formula	symmetry	system	functional	remark	result
ordered GeSe0.5S0.5	Pmc21, no. 26	vanadium on the Ge site, 2b (0.5, 0.36, 0.25)	HSE06 hybrid DFT	-	transition level above valence band (0/-2) 1.41 eV; transition level below conduction band (0/-2) 0.14 eV
HgCd3Cl8	R-3m	Mn on Cd's site	r²SCAN+rVV10 with HSE06 band edges	-	transition level above valence band (+2/+1) 0.36 eV; transition level below conduction band (+2/+1) 3.42 eV; transition level above valence band (+1/0) 1.16 eV; transition level below conduction band (+1/0) 2.62 eV
CuGePS	R3m	Sb on Ge's site	HSE06 hybrid DFT	-	transition level above valence band (+1/0) 0.39 eV; transition level below conduction band (+1/0) 0.25 eV; transition level above valence band (0/-1) 0.63 eV; transition level below conduction band (0/-1) 0.01 eV
Mg2NF	I41/amd, no. 141	vanadium on the Mg site	DD-RSH-CAM	-	transition level above valence band (+3/+2) 0.21 eV
bytízite (Cu3SbSe3)	-	Se interstitial (Se_i)	DD-RSH-CAM	-	transition level above valence band (0/-1) 0.51 eV; transition level below conduction band (0/-1) 1.07 eV
K2Si2O5	Cc, no. 9	B on the Si site (BSi), at (0.34, 0.48, 0.64), Wyckoff 4a	HSE06 hybrid DFT	further charges may be stable	transition level above valence band (+1/0) 0.53 eV; transition level below conduction band (+1/0) 5.63 eV
MgS	F-43m	N on S's site	r²SCAN with HSE06 band edges	further charges may be stable	transition level above valence band (+2/0) 0.46 eV
Sr4Ta2O9	P63/m, no. 176	W on the Ta site (WTa)	HSE06 hybrid DFT	-	transition level above valence band (-2/-3) 5.66 eV; transition level below conduction band (-2/-3) 0.23 eV
PtSnSe	Pca21, no. 29	Se monovacancy (VSe)	HSE06 hybrid DFT	further charges may be stable	transition level above valence band (+2/0) 0.41 eV; transition level below conduction band (+2/0) 0.23 eV
Na2PtSe2	Cmc21, no. 36	As on the Se site (AsSe), at (0, 0.22, 0.5), Wyckoff 4a	DD-RSH-CAM	-	transition level above valence band (0/-1) 1.35 eV; transition level below conduction band (0/-1) 1.03 eV
θ-Al2O3	-	vacancy–Si defect pair (VO–SiAl)	HSE06 hybrid DFT	some electrons of Si_Al–v_O(-4) may be the host's own; Si_Al–v_O(-4) may not be converged	transition level above valence band (-1/-4) 6.49 eV; transition level below conduction band (-1/-4) 0.09 eV
CaIn2P2	P63/mmc, no. 194	P monovacancy (VP)	DD-RSH-CAM	-	transition level above valence band (-2/-3) 1.10 eV; transition level below conduction band (-2/-3) 0.07 eV
Sr2Sn	Pnma, no. 62	H interstitial (H_i)	HSE06 hybrid DFT	further charges may be stable	transition level above valence band (+1/-1) 0.04 eV; transition level below conduction band (+1/-1) 0.55 eV
Cu2ZnIn2S5	Cm, no. 8	Cu-on-Zn antisite defect (CuZn)	DD-RSH-CAM	-	transition level above valence band (+1/0) 0.38 eV; transition level below conduction band (+1/0) 1.29 eV; transition level above valence band (0/-1) 0.99 eV; transition level below conduction band (0/-1) 0.68 eV
TiSn2O4	P42/mbc	Nb on Ti's site	r²SCAN with HSE06 band edges	-	transition level above valence band (+1/0) 1.50 eV; transition level below conduction band (+1/0) 0.45 eV; transition level below conduction band (0/-1) 0.24 eV
altaite (PbTe)	-	F on the Te site (FTe)	HSE06 hybrid DFT	-	transition level above valence band (+1/-1) 0.99 eV; transition level below conduction band (+1/-1) 0.16 eV